DFT (r2SCAN) predicts that Zr3Te in P4/mmm has an electrons per atom (filled shells, Zr 4d) of 3.2, a band centre from the Fermi level (filled shells, Zr 4d) of -1.48 eV, an electrons per atom (filled shells, Te 5s) of 1.6, a band centre from the Fermi level (filled shells, Te 5s) of -13.01 eV, an electrons per atom (filled shells, Te 5p) of 4.2 and a band centre from the Fermi level (filled shells, Te 5p) of -4.89 eV.

r2SCAN+rVV10 predicts that LaPdSb in P63/mmc has an electrons per atom (filled shells, La 5d) of 2.0, a band centre from the Fermi level (filled shells, La 5d) of -2.86 eV, an electrons per atom (filled shells, La 4f) of 0.2, a band centre from the Fermi level (filled shells, La 4f) of -2.05 eV, an electrons per atom (filled shells, Pd 4d) of 9.3 and a band centre from the Fermi level (filled shells, Pd 4d) of -3.43 eV.

DFT (r2SCAN) gives Cu4Au3Ga4 in P1 an electrons per atom (filled shells, Cu 3d) of 9.8, a band centre from the Fermi level (filled shells, Cu 3d) of -3.04 eV, an electrons per atom (filled shells, Au 5d) of 9.6, a band centre from the Fermi level (filled shells, Au 5d) of -5.26 eV, an electrons per atom (filled shells, Ga 4s) of 1.3 and a band centre from the Fermi level (filled shells, Ga 4s) of -6.65 eV.

DFT (r2SCAN) predicts that ordered NiGe0.25Si0.75 in Pm has an electrons per atom (filled shells, Ni 3d) of 8.9, a band centre from the Fermi level (filled shells, Ni 3d) of -2.95 eV, an electrons per atom (filled shells, Ge 4s) of 1.5, a band centre from the Fermi level (filled shells, Ge 4s) of -9.44 eV, an electrons per atom (filled shells, Ge 4p) of 2.9 and a band centre from the Fermi level (filled shells, Ge 4p) of -4.58 eV.

DFT (r2SCAN) predicts that Na4TlRh3O8 in R-3m has an electrons per atom (filled shells, Tl 6s) of 0.9, a band centre from the valence band top (filled shells, Tl 6s) of -5.90 eV, an electrons per atom (filled shells, Tl 6p) of 0.7, a band centre from the valence band top (filled shells, Tl 6p) of -4.78 eV, an electrons per atom (filled shells, Rh 4d) of 7.3 and a band centre from the valence band top (filled shells, Rh 4d) of -2.24 eV.

DFT (r2SCAN) predicts that HfNb2Mo in Immm has an electrons per atom (filled shells, Hf 5d) of 2.9, a band centre from the Fermi level (filled shells, Hf 5d) of -1.74 eV, an electrons per atom (filled shells, Nb 4d) of 4.2, a band centre from the Fermi level (filled shells, Nb 4d) of -1.73 eV, an electrons per atom (filled shells, Mo 4d) of 5.4 and a band centre from the Fermi level (filled shells, Mo 4d) of -1.76 eV.

DFT (r2SCAN) predicts that La2SeSF2 in P4mm has an electrons per atom (filled shells, S 3p) of 4.7, a band centre from the valence band top (filled shells, S 3p) of -1.35 eV, an electrons per atom (filled shells, F 2p) of 5.5 and a band centre from the valence band top (filled shells, F 2p) of -5.42 eV.

DFT (r2SCAN) predicts that CsAg2HfF8 in C2/m has an electrons per atom (filled shells, F 2p) of 5.6 and a band centre from the valence band top (filled shells, F 2p) of -3.79 eV.

DFT (r2SCAN) predicts that MoNi2Pt2 in C2/m has an electrons per atom (filled shells, Mo 4d) of 5.2, a band centre from the Fermi level (filled shells, Mo 4d) of -3.27 eV, an electrons per atom (filled shells, Ni 3d) of 8.8, a band centre from the Fermi level (filled shells, Ni 3d) of -1.72 eV, an electrons per atom (filled shells, Pt 5d) of 8.9 and a band centre from the Fermi level (filled shells, Pt 5d) of -4.07 eV.

DFT (r2SCAN) predicts that Sr4AuN in I41/a has an electrons per atom (filled shells, Au 5d) of 9.9, a band centre from the Fermi level (filled shells, Au 5d) of -4.56 eV, an electrons per atom (filled shells, N 2p) of 4.8 and a band centre from the Fermi level (filled shells, N 2p) of -2.27 eV.

DFT (r2SCAN) gives Au(AsF6)F in Imma an electrons per atom (filled shells, Au 5d) of 9.2, a band centre from the valence band top (filled shells, Au 5d) of -1.84 eV, an electrons per atom (filled shells, As 4s) of 0.6, a band centre from the valence band top (filled shells, As 4s) of -10.17 eV, an electrons per atom (filled shells, As 4p) of 0.9 and a band centre from the valence band top (filled shells, As 4p) of -6.40 eV.

DFT (r2SCAN) gives Mg2Pd4CuSb in R-3m an electrons per atom (filled shells, Sb 5p) of 3.7 and a band centre from the Fermi level (filled shells, Sb 5p) of -4.24 eV.

DFT (r2SCAN) predicts that LaFeRuGe2 in I-4m2 has an electrons per atom (filled shells, Ru 4d) of 7.5, a band centre from the Fermi level (filled shells, Ru 4d) of -2.43 eV, an electrons per atom (filled shells, Ge 4s) of 1.3, a band centre from the Fermi level (filled shells, Ge 4s) of -9.22 eV, an electrons per atom (filled shells, Ge 4p) of 2.9 and a band centre from the Fermi level (filled shells, Ge 4p) of -3.29 eV.

r2SCAN+rVV10 gives K3IBr2 in P-3m1 an electrons per atom (filled shells, K 3p) of 6.0, a band centre from the valence band top (filled shells, K 3p) of -12.24 eV, an electrons per atom (filled shells, I 5p) of 5.7, a band centre from the valence band top (filled shells, I 5p) of -0.58 eV, an electrons per atom (filled shells, Br 4p) of 5.8 and a band centre from the valence band top (filled shells, Br 4p) of -1.28 eV.

r2SCAN+rVV10 predicts that RbSrTaS4 in P21/m has an electrons per atom (filled shells, Rb 4p) of 6.0, a band centre from the valence band top (filled shells, Rb 4p) of -9.71 eV, an electrons per atom (filled shells, Ta 5d) of 3.7, an electrons per atom (filled shells, S 3p) of 4.8 and a band centre from the valence band top (filled shells, S 3p) of -1.59 eV.

DFT (r2SCAN) predicts that TbTiSi in P4/nmm has an electrons per atom (filled shells, Tb 5d) of 2.2, a band centre from the Fermi level (filled shells, Tb 5d) of -1.73 eV, an electrons per atom (filled shells, Ti 3d) of 2.9, a band centre from the Fermi level (filled shells, Ti 3d) of -1.32 eV, an electrons per atom (filled shells, Si 3p) of 3.2 and a band centre from the Fermi level (filled shells, Si 3p) of -2.26 eV.

DFT (r2SCAN) gives La2CrN4 in Pnma an electrons per atom (filled shells, La 5d) of 1.3, a band centre from the valence band top (filled shells, La 5d) of -2.48 eV, an electrons per atom (filled shells, La 4f) of 0.2, a band centre from the valence band top (filled shells, La 4f) of -1.48 eV, an electrons per atom (filled shells, Cr 3d) of 4.1 and a band centre from the valence band top (filled shells, Cr 3d) of -3.44 eV.

r2SCAN+rVV10 gives RbSmHgTe3 in Cmcm an electrons per atom (filled shells, Rb 4p) of 6.0, a band centre from the valence band top (filled shells, Rb 4p) of -11.30 eV, an electrons per atom (filled shells, Sm 5d) of 1.9, an electrons per atom (filled shells, Hg 5d) of 9.9, a band centre from the valence band top (filled shells, Hg 5d) of -7.12 eV and an electrons per atom (filled shells, Te 5s) of 1.8.

DFT (r2SCAN) gives HfAgGa in P-6m2 an electrons per atom (filled shells, Ga 4p) of 2.6 and a band centre from the Fermi level (filled shells, Ga 4p) of -2.98 eV.

DFT (r2SCAN) gives La4Pt2O in I4/mmm an electrons per atom (filled shells, O 2p) of 4.7 and a band centre from the Fermi level (filled shells, O 2p) of -5.19 eV.

DFT (r2SCAN) gives Sr2CmRuO6 in P21/c an electrons per atom (filled shells, O 2p) of 5.0 and a band centre from the valence band top (filled shells, O 2p) of -3.02 eV.

DFT (r2SCAN) gives Sc6AsP2Te3 in C2/m an electrons per atom (filled shells, P 3p) of 4.1, a band centre from the Fermi level (filled shells, P 3p) of -3.57 eV, an electrons per atom (filled shells, Te 5s) of 1.7, a band centre from the Fermi level (filled shells, Te 5s) of -12.27 eV, an electrons per atom (filled shells, Te 5p) of 4.7 and a band centre from the Fermi level (filled shells, Te 5p) of -3.88 eV.

DFT (r2SCAN) predicts that VNi14Al in P4/mmm has an electrons per atom (filled shells, V 3d) of 3.9, a band centre from the Fermi level (filled shells, V 3d) of -2.70 eV, an electrons per atom (filled shells, Ni 3d) of 8.8, a band centre from the Fermi level (filled shells, Ni 3d) of -2.30 eV, an electrons per atom (filled shells, Al 3p) of 2.6 and a band centre from the Fermi level (filled shells, Al 3p) of -4.47 eV.

r2SCAN+rVV10 predicts that FrSbCl4 in C2/m has an electrons per atom (filled shells, Sb 5s) of 1.9, a band centre from the valence band top (filled shells, Sb 5s) of -6.91 eV, an electrons per atom (filled shells, Sb 5p) of 2.0, an electrons per atom (filled shells, Cl 3p) of 5.5 and a band centre from the valence band top (filled shells, Cl 3p) of -1.91 eV.